r²SCAN-L predicts that GaMo2Ni (space group F-43m, no. 216) (on the lattice of Fe2NiGa) has a calculated band gap of 0.00 eV.
PBE0 predicts that ordered SrZr0.5Ti0.5O3 (space group C2/m, no. 12) (+0.8% biaxial strain in the (001) plane) has a calculated band gap of 4.89 eV.